DFT results

Formula & Symmetry & Method & Energy above hull [meV/atom] & Cohesive energy [eV/atom] & Density [g/cm³] & Formation energy with spin-orbit coupling [eV/atom] \\
\hline
K2Cd2Te2Se & C2/m & r²SCAN+rVV10 & 19 & 2.67 & 4.45 & -0.922 \\